Computed values

Formula, Symmetry, Functional, Shear modulus [GPa], Young's modulus [GPa], Poisson ratio, Density [g/cm³], Hydrostatic bulk modulus [GPa], Universal anisotropy index
C7H15ClN2O4, "P1, no. 1", r2SCAN+rVV10, 6.7, 17.7, 0.33, 1.60, 17.2, 1.9
Y5SeS5, C2/m, DFT-r2SCAN, 46.5, 116, 0.25, 4.40, 77.8, 1.2
melilite-type Ba2Ge2O7Zn, -, DFT-r2SCAN, 36.0, 94.5, 0.31, 5.09, 83.5, 0.04
Mo3Ta4, "R-3m, no. 166", DFT-r2SCAN, 70.6, 192, 0.36, 14.3, 233, 1.0
Mo3O8Zn2, "P63mc, no. 186", r2SCAN+U, 75.2, 199, 0.33, 6.35, 187, 0.73
PtRh4Ti5, "P4/mmm, no. 123", DFT-r2SCAN, 65.3, 176, 0.35, 9.42, 194, 0.26
Cu2Ga2S3Te, "C2, no. 5", DFT-r2SCAN, 35.4, 91.7, 0.30, 4.95, 74.8, 0.79
Ca2Pt2Zn, "Immm, no. 71", DFT-r2SCAN, 37.4, 98.2, 0.31, 8.53, 84.9, 0.44
Sr2NiPtIn4, Amm2, DFT-r2SCAN, 29.8, 75.9, 0.27, 7.66, 52.4, 0.72
Sc2Ti2O7, C2/m, DFT-r2SCAN, 51.6, 139, 0.34, 3.43, 143, 0.70
Al2Au4MgMn, "R-3m, no. 166", DFT-r2SCAN, 33.2, 91.4, 0.38, 11.7, 124, 2.6
BNb2Sn, "P63/mmc, no. 194", DFT-r2SCAN, 82.6, 211, 0.28, 7.97, 160, 0.54
Co2Sc2Ti, "Immm, no. 71", DFT-r2SCAN, 39.1, 105, 0.35, 5.18, 112, 0.50
SrSb, P63/mmc, r2SCAN+rVV10, 21.2, 53.6, 0.26, 4.73, 37.5, 0.40
C4H4AgN3O2, "Pca21, no. 29", r2SCAN+rVV10, 8.6, 23.2, 0.36, 2.76, 20.0, 7.5
MnRh3Ti2, "Cmmm, no. 65", DFT-r2SCAN, 65.0, 176, 0.35, 8.79, 195, 1.5